DFT results

[r2SCAN+rVV10] PH3 adsorbed on dried amorphous SiO2, with strained, exposed Si and 1.4 free OH per nm², coverage 0.69 per nm², intact (remark: one small patch, and a learned potential made the glass; the surface is metastable, as it has a lower form): surface distortion energy = 0.73 eV, E_def(adsorbate) = 0.14 eV, E_int between the deformed adsorbate and surface = -1.52 eV, nonlocal vdW term of the adsorption energy = -0.14 eV, ΔZPE of adsorption = 0.10 eV, maximum harmonic frequency of the adsorbate = 2508 cm^-1
[HSE06 on r2SCAN+rVV10 geometries] tetragonal (P42/nmc) HfO2 with Sr on 3.12% of the cation sites and compensating vacancies on 1.56% of the O sites, clamped to the polar phase's (111) plane at +1% biaxial strain, in its own lowest orientation, one quasi-random Hf31SrO63 cell (remark: not checked against measurements; the tetragonal cell is distorted, and is tetragonal only on average): highest occupied energy level vs. that of the ferroelectric Pca2_1 film, aligned on the anions = 0.02 eV, ΔE_CBM vs polar Pca21 film (anion alignment) = 0.68 eV
[r2SCAN] interstitial hydrogen in amorphous InGaZnO₄, charge -1, H coordinated by Zn at 1.60 Å and In at 1.96 Å, nearest-neighbour O of H at 2.56 Å (remark: a learned potential made the glass; this method's wavenumbers just missed their lab check): highest harmonic vibrational frequency of H = 1628 cm^-1, QTAIM charge of H = -0.43 e
[HSE06 + Boltzmann transport with a constant mean free path] W2NiB2 [Immm], r2SCAN structure, axes a < b < c (remark: the same calculation in r2SCAN missed its lab check): ordinary Hall coefficient R0 at 295 K in a weak field parallel to a (negative for electron-like carriers) = 6.89 ×10⁻¹⁰ m³/C, normal Hall coefficient at 295 K (low field along b, negative for n-type conduction) = -6.48 ×10⁻¹⁰ m³/C, ordinary weak-field Hall coefficient at 295 K with the field along the c axis (negative for electron-like carriers) = 2.46 ×10⁻¹⁰ m³/C, orientationally averaged weak-field ordinary Hall coefficient at 295 K = 0.954 ×10⁻¹⁰ m³/C
[r2SCAN] LiAl [Fd-3m], Li-Al divacancy (remark: not checked against measurements; its lowest form is 2 × Li vacancy plus Li on Al's site): pairing energy (positive means attraction) for 2 × Li vacancy and Li on Al's site = -0.34 eV
[transition-state theory on rev-vdW-DF2//r2SCAN+rVV10] amorphous Al2O3 with 7.2 OH per nm², reaction [C2H5O]* + Ru(EtCp)2 → EtCp* + [C2H5O]Ru(EtCp) (Ru(EtCp)2 = bis(ethylcyclopentadienyl)ruthenium) at a full inhibitor layer of ethanol (bound by EtOH + OH* → C2H5O* + H2O; 5.4 per nm²), 1.11 nm² cell, gas at 10 Pa (remark: not checked against measurements; from a constrained structure, not a true saddle; one patch of a glass that a learned potential made; the final products' energy is unknown; the slab has a lower form; with estimated vibrations): log10 of the net rate per site in s⁻¹ at 150 °C, ignoring competing reactions = -53.2, log10 of the net rate per site in s⁻¹ at 250 °C, ignoring competing reactions = -43.5, log10 of the net rate per site in s⁻¹ at 350 °C, ignoring competing reactions = -36.9
[PBEsol] 3C-SiC [F-43m], Na on C's site, charge +3, Na relaxed off the site (remark: from a small supercell, whose images affect the defect strongly; rough, as a distortion around the defect is nearly unstable): smallest eigenvalue of the on-site force-constant matrix of Na = 3.6 eV/Å², on-site IFC of Na (intermediate axis) = 9.8 eV/Å², maximum principal value of the onsite force-constant tensor Φii of the sodium atom = 10.1 eV/Å²
[r2SCAN+rVV10//rev-vdW-DF2] surface reaction CH₃C(C)(CH₃)NH₂_ads → CH₃C(C)CH₃_ads + NH₂_ads over Mo(110) (remark: not checked against measurements): energy change of the surface reaction, each species adsorbed on its own = -0.62 eV
[r2SCAN+rVV10] Br-terminated Ge(111) (one Br per surface Ge atom), etch step (*Ge)3GeBr + HBr(g) → (*Ge)2GeBr2 + *GeH (HBr breaking the Ge-Ge back bond), 1.25 nm² supercell: transition-state shift in the cell's outward dipole moment, referenced to the surface before the step = 0.05 e Å, Hirshfeld charge on the reacting Br atom at the transition state = 0.06 e, Hirshfeld charge on the reacting H atom at the transition state = -0.02 e, change in outward dipole moment per cell from the initial surface to the adsorbed products = 0.01 e Å
[r2SCAN+rVV10] freestanding (001)-oriented HfO₂ thin film 6 cation layers thick, cut from the ferroelectric orthorhombic Pca2_1 phase, 26 Å² surface cell with NH occupying 1 of the O sites on each side, polar along [001], faces identified by polarization as cut (remark: not checked against measurements; the film left that phase as it relaxed, and what it became depends on the search): avg. NH–cation bond length (CN 2, negative polar face) = 2.11 Å, mean net charge from Bader analysis of NH with 2 cation neighbours on the polarisation's negative face = -1.17 e, mean bond length of oxygen with 2 cation neighbours on the negatively polarised face = 2.01 Å, mean net atomic charge from Bader analysis for oxygen bonded to 2 cations on the face at the negative end of the polarisation = -1.28 e, mean bond length of oxygen with 3 cation neighbours on the negatively polarised face = 2.05 Å, mean net atomic charge from Bader analysis for oxygen bonded to 3 cations on the face at the negative end of the polarisation = -1.28 e
[r2SCAN+SOC + Boltzmann transport] hexagonal LuPdAl intermetallic [P-62m] (remark: the same calculation in r2SCAN missed its lab check; the phonons aren't converged; the lattice has imaginary phonons at 295 K in one or more functionals): a-axis phonon-limited resistivity at 673 K = 93.6 μΩ·cm, electron-phonon resistivity at 673 K along [001] = 43.7 μΩ·cm, direction-averaged phonon-limited resistivity at 673 K = 67.8 μΩ·cm
[r2SCAN+rVV10] Hf₀.₅Zr₀.₅O₂ in the orthorhombic Pbcn structure with 3.12% Co on the cation sublattice and 1.56% charge-compensating vacancies on the O sublattice, no applied stress, one SQS realization with cell contents Zr₁₆Hf₁₅CoO₆₃ (remark: not checked against measurements): shortest pseudocubic lattice parameter = 4.968 Å, bpc (apc ≤ bpc ≤ cpc) = 5.193 Å, length of the longest pseudocubic cell edge = 5.644 Å
[ωB97X-D3(BJ)] gaseous CoMe(CO)4, name: tetracarbonyl(methyl)cobalt: zero point energy (ZPE) = 1.933 eV
[rev-vdW-DF2] surface reaction CH₃NH₂_ads → CH₃NH_ads + H_ads on single-crystal W(110) (remark: not checked against measurements): energy change of the surface reaction, each species adsorbed on its own = -0.83 eV
[ωB97M-V//ωB97X-D3(BJ)] gas-phase ion-pair formation e⁻ + Hf(vinyl)4 → Hf(vinyl)3⁺ + C2H3⁻ + e⁻ (remark: not checked against measurements): thermochemical threshold Eth(0 K) = 8.64 eV
[RPBE] single Mo atom adsorbed on Co(0001) at a biaxial strain of −3%: d(ad–Co), shortest, most stable site = 2.22 Å, height h at the preferred adsorption site, above the top atom of the clean surface = 1.69 Å, Bader charge in the most favourable adsorption site = 0.39 e, magnitude of the adatom's Hirshfeld magnetic moment (spin only) at the lowest-energy site = 0.89 μB, E_hcp − E_fcc = -0.226 eV